r2SCAN gives the (100) facet of Mo₃CoNi₂Si₃ (Imm2, #44) (3.7 Å thick layer) a work function φ of 4.54 eV.

r2SCAN predicts that the (11-20) surface of CaCu2Si (R-3m) (8.1 Å film) has a work function φ of 3.90 eV.

PBEsol gives the (100) facet of Sc₂CoSi₂ (P4/mbm, #127) (6.1 Å thick layer) a work function φ of 3.47 eV.

PBEsol predicts that a slab model of the (001) surface of Rh₃Ni₄ (thickness ≈ 12 Å, indexed as {100} in the underlying cubic cell, Ru substituted for the outermost Rh) has a work function φ of 5.28 eV.